First-principles data

* tetragonal W₂GeP (space group P4mm): PET-OMAD-S (machine-learned potential) C44 156.0 GPa, isotropic Poisson ratio (VRH) 0.237, longitudinal wave velocity of the polycrystalline aggregate 5.452 km/s, aggregate shear-wave velocity VS 3.199 km/s, Debye temperature (elastic) 434.1 K
* hexagonal ZnTi₃N (space group P6₃/mmc): PET-OMat-S (machine-learned potential) C44 38.53 GPa, isotropic Poisson ratio (VRH) 0.296, longitudinal wave velocity of the polycrystalline aggregate 6.293 km/s, aggregate shear-wave velocity VS 3.388 km/s, Debye temperature (elastic) 468.1 K
* PtPd2Si2 (space group P4/mbm): MACE-MPA-0 (machine-learned potential) C44 8.53 GPa, isotropic Poisson ratio (VRH) 0.453, longitudinal wave velocity of the polycrystalline aggregate 4.284 km/s, aggregate shear-wave velocity VS 1.254 km/s, Debye temperature (elastic) 173.2 K
* rhombohedral AlIn₄N₂Sb₃ (space group R3m): SevenNet-l3i5 (machine-learned potential) C44 13.08 GPa, isotropic Poisson ratio (VRH) 0.395, longitudinal wave velocity of the polycrystalline aggregate 3.340 km/s, aggregate shear-wave velocity VS 1.392 km/s, Debye temperature (elastic) 158.5 K
* tetragonal SnAgNiPd (space group I-4m2): SevenNet-0 (machine-learned potential) (remark: doubtful: it relaxed to a cell whose proportions differ from the given one's by over 8%) C44 27.29 GPa, isotropic Poisson ratio (VRH) 0.450, longitudinal wave velocity of the polycrystalline aggregate 3.680 km/s, aggregate shear-wave velocity VS 1.113 km/s, Debye temperature (elastic) 149.4 K
* ScPt2Ga (space group I-4m2): MACE-MPA-0 (machine-learned potential) C44 30.11 GPa, isotropic Poisson ratio (VRH) 0.418, longitudinal wave velocity of the polycrystalline aggregate 3.921 km/s, aggregate shear-wave velocity VS 1.471 km/s, Debye temperature (elastic) 195.8 K
* MgHgS2 (space group R-3m): LDA C44 -21.80 GPa
* tetragonal AgBaN₂ (space group P4/mmm): SevenNet-l3i5 (machine-learned potential) C44 32.43 GPa, isotropic Poisson ratio (VRH) 0.337, longitudinal wave velocity of the polycrystalline aggregate 3.949 km/s, aggregate shear-wave velocity VS 1.960 km/s, Debye temperature (elastic) 247.2 K
* Rb3K2AgBi2 (space group R-3m): PBEsol C44 3.11 GPa, max. Γ phonon freq. (computed cell) 163.3 1/cm, isotropic Poisson ratio (VRH) 0.302, longitudinal wave velocity of the polycrystalline aggregate 2.255 km/s, aggregate shear-wave velocity VS 1.200 km/s, Debye temperature (elastic) 116.6 K
* trigonal Ga₆As₅Sb (space group P3m1): PBEsol C44 31.74 GPa, isotropic Poisson ratio (VRH) 0.254, Vickers hardness predicted by an empirical model 5.726 GPa, longitudinal wave velocity of the polycrystalline aggregate 4.631 km/s, aggregate shear-wave velocity VS 2.661 km/s, Debye temperature (elastic) 306.6 K
* trigonal InSc₄YN₆ (space group P3m1): PET-OMAD-S (machine-learned potential) C44 115.2 GPa, isotropic Poisson ratio (VRH) 0.224, longitudinal wave velocity of the polycrystalline aggregate 8.165 km/s, aggregate shear-wave velocity VS 4.871 km/s, Debye temperature (elastic) 703.4 K
* trigonal BiSrKBr₆ (space group P312): PET-OMAD-S (machine-learned potential) C44 4.01 GPa, isotropic Poisson ratio (VRH) 0.362, longitudinal wave velocity of the polycrystalline aggregate 1.992 km/s, aggregate shear-wave velocity VS 0.927 km/s, Debye temperature (elastic) 92.11 K
* trigonal ZrHf₅O₃ (space group P31m): PET-OMat-S (machine-learned potential) C44 86.35 GPa, isotropic Poisson ratio (VRH) 0.284, longitudinal wave velocity of the polycrystalline aggregate 4.590 km/s, aggregate shear-wave velocity VS 2.522 km/s, Debye temperature (elastic) 335.2 K
* rhombohedral GaIn₂Sc₂N₅ (space group R3m): PET-OMAD-S+D3(BJ) (machine-learned potential) C44 90.46 GPa, isotropic Poisson ratio (VRH) 0.285, longitudinal wave velocity of the polycrystalline aggregate 7.029 km/s, aggregate shear-wave velocity VS 3.854 km/s, Debye temperature (elastic) 573.4 K
* rhombohedral Mo₆Ti (space group R-3m): PET-OMat-S (machine-learned potential) C44 106.5 GPa, isotropic Poisson ratio (VRH) 0.327, longitudinal wave velocity of the polycrystalline aggregate 6.101 km/s, aggregate shear-wave velocity VS 3.094 km/s, Debye temperature (elastic) 411.8 K
* tetragonal HgZr₂Mg₂ (space group I4/mmm): PET-OMat-S (machine-learned potential) C44 53.98 GPa, isotropic Poisson ratio (VRH) 0.331
* rhombohedral Al₂NP (space group R3m): SevenNet-l3i5 (machine-learned potential) C44 28.07 GPa, isotropic Poisson ratio (VRH) 0.338, Vickers hardness predicted by an empirical model 5.433 GPa, longitudinal wave velocity of the polycrystalline aggregate 7.274 km/s, aggregate shear-wave velocity VS 3.597 km/s, Debye temperature (elastic) 490.0 K
* tetragonal Al₃CuAg₂W₂ (space group P4mm): PET-MAD-S 1.6 (machine-learned potential) C44 40.16 GPa, isotropic Poisson ratio (VRH) 0.343
* trigonal Pt₂Au (space group P-3m1): PET-OMAD-S (machine-learned potential) C44 20.30 GPa, isotropic Poisson ratio (VRH) 0.418, longitudinal wave velocity of the polycrystalline aggregate 3.691 km/s, aggregate shear-wave velocity VS 1.386 km/s, Debye temperature (elastic) 187.3 K
* tetragonal Ag₂Ca₂SeTeF₂ (space group P4mm): PET-MAD-S 1.6 (machine-learned potential) C44 27.72 GPa, isotropic Poisson ratio (VRH) 0.309, longitudinal wave velocity of the polycrystalline aggregate 4.102 km/s, aggregate shear-wave velocity VS 2.155 km/s, Debye temperature (elastic) 265.6 K
* trigonal PbLaCsF₆ (space group P3): SevenNet-0 (machine-learned potential) C44 14.29 GPa, isotropic Poisson ratio (VRH) 0.318, longitudinal wave velocity of the polycrystalline aggregate 3.122 km/s, aggregate shear-wave velocity VS 1.612 km/s, Debye temperature (elastic) 205.8 K
* rhombohedral W₆Ta (space group R-3m): GFN1-xTB (tight binding) C44 129.1 GPa, isotropic Poisson ratio (VRH) 0.296, longitudinal wave velocity of the polycrystalline aggregate 5.333 km/s, aggregate shear-wave velocity VS 2.868 km/s, Debye temperature (elastic) 373.7 K
* trigonal SnAlSrH (space group P3m1): PET-OMat-S+D3(BJ) (machine-learned potential) C44 35.50 GPa, isotropic Poisson ratio (VRH) 0.201, longitudinal wave velocity of the polycrystalline aggregate 4.404 km/s, aggregate shear-wave velocity VS 2.693 km/s, Debye temperature (elastic) 318.1 K
* trigonal Zr₃Hf₂N₄ (space group P-3m1): SevenNet-0 (machine-learned potential) (remark: doubtful: the cell is unstable against strain in DFT) C44 51.47 GPa, isotropic Poisson ratio (VRH) 0.350, longitudinal wave velocity of the polycrystalline aggregate 5.286 km/s, aggregate shear-wave velocity VS 2.537 km/s, Debye temperature (elastic) 356.6 K
* tetragonal Sc₄SbS₄ (space group I4/m): SevenNet-0 (machine-learned potential) C44 24.37 GPa, isotropic Poisson ratio (VRH) 0.304, longitudinal wave velocity of the polycrystalline aggregate 5.362 km/s, aggregate shear-wave velocity VS 2.844 km/s, Debye temperature (elastic) 339.8 K
* trigonal Zn₂LaMgGe₂ (space group P-3m1): SevenNet-l3i5 (machine-learned potential) C44 22.46 GPa, isotropic Poisson ratio (VRH) 0.360, longitudinal wave velocity of the polycrystalline aggregate 3.748 km/s, aggregate shear-wave velocity VS 1.752 km/s, Debye temperature (elastic) 216.0 K
* rhombohedral RuCo₃GeSi₃ (space group R3): PET-OMat-S (machine-learned potential) C44 95.04 GPa, isotropic Poisson ratio (VRH) 0.294, longitudinal wave velocity of the polycrystalline aggregate 6.505 km/s, aggregate shear-wave velocity VS 3.514 km/s, Debye temperature (elastic) 511.6 K
* rhombohedral HgCd₄STe₄ (space group R3m): Stillinger-Weber (force field) C44 18.99 GPa, isotropic Poisson ratio (VRH) 0.301, longitudinal wave velocity of the polycrystalline aggregate 3.451 km/s, aggregate shear-wave velocity VS 1.841 km/s, Debye temperature (elastic) 193.0 K
* tetragonal Ni₄Cr (space group I4/m): PET-OMat-S (machine-learned potential) C44 148.9 GPa, max. Γ phonon freq. (computed cell) 283.2 1/cm, isotropic Poisson ratio (VRH) 0.284, longitudinal wave velocity of the polycrystalline aggregate 6.255 km/s, aggregate shear-wave velocity VS 3.434 km/s, Debye temperature (elastic) 515.8 K
* tetragonal Al₂InLi₃S₆ (space group I-4): PET-MAD-S 1.6 (machine-learned potential) C44 33.09 GPa, isotropic Poisson ratio (VRH) 0.289, longitudinal wave velocity of the polycrystalline aggregate 5.406 km/s, aggregate shear-wave velocity VS 2.943 km/s, Debye temperature (elastic) 355.2 K
* BaSrTa2O6 (space group P4/mmm): MACE-MPA-0 (machine-learned potential) C44 51.79 GPa, isotropic Poisson ratio (VRH) 0.317, longitudinal wave velocity of the polycrystalline aggregate 5.680 km/s, aggregate shear-wave velocity VS 2.941 km/s, Debye temperature (elastic) 409.1 K
* rhombohedral ZnCuPtSr (space group R3m): PET-OMat-S (machine-learned potential) C44 12.30 GPa, isotropic Poisson ratio (VRH) 0.306, longitudinal wave velocity of the polycrystalline aggregate 3.269 km/s, aggregate shear-wave velocity VS 1.727 km/s, Debye temperature (elastic) 204.7 K